| Formula | Symmetry | Method | Remark | Result |
|---|---|---|---|---|
| TiCoGe | P$\bar{6}$2m | PBE | - | D$_{calc}$ 7.19 g/cm^3; energy relative to the most stable decomposition products 12 meV/atom; atomization energy per atom 5.28 eV per atom; DOS(E$_{F}$) 0.54 per eV per atom |
| LiNbO3-type PbZnO$_{3}$ | - | r²SCANh | - | ΔH$_{f}$ -1.21 eV per atom |
| La$_{2}$CuTcO$_{6}$ | P2$_{1}$/c | r²SCAN+rVV10 | - | ΔH$_{f}$ -2.63 eV per atom |
| Ra$_{2}$AcBiO$_{6}$ | R3 | r²SCANh | - | computed band gap E$_{g}$ 3.07 eV |
| K$_{2}$Mo$_{3}$O$_{10}$ | Fmm2 | r²SCAN | - | magnetic moment per atom 0.00 μB per atom |
| AlSi$_{2}$O$_{5}$F | P1 | r²SCAN | - | magnetic moment per atom 0.00 μB per atom |
| KLiMg$_{2}$H$_{6}$ | P$\bar{3}$1m | PBEsol | - | constant-volume pressure rise per kelvin at room temperature from DFT-PBEsol 1.29 MPa/K |
| KGaO$_{2}$ | P4$_{1}$2$_{1}$2 | HSE06 | - | computed minimum vertical gap between the valence and conduction bands 4.84 eV |
| NaLiGa$_{2}$Te$_{4}$ | I222 | HSEsol | - | volume 27.2 A^3/atom |
| K$_{6}$OI$_{2}$ | Fm$\bar{3}$m | r²SCAN+rVV10 | - | ΔH$_{f}$ -1.08 eV per atom |
| Cs$_{2}$LiCr$_{3}$F$_{12}$ | R$\bar{3}$m | r²SCAN+U | - | ΔH$_{f}$ -3.13 eV per atom |
| Cs$_{2}$LaS$_{2}$ | R$\bar{3}$m | r²SCAN+rVV10 | - | ΔH$_{f}$ -1.72 eV per atom |
| ZnCrF$_{4}$ | P2$_{1}$/c | r²SCAN+U | the magnetic order is undecided | magnetic moment per atom 0.67 μB per atom |
| SrOsOF$_{4}$ | C2/c | r²SCAN | - | ΔH$_{f}$ -2.65 eV per atom |
| Mn$_{4}$Br$_{7}$Cl$_{3}$ | Cm | r²SCAN+rVV10 | - | ΔH$_{f}$ -1.18 eV per atom |
| HfMn$_{2}$ | Fd$\bar{3}$m | PBE | - | magnetic moment per atom 0.49 μB per atom |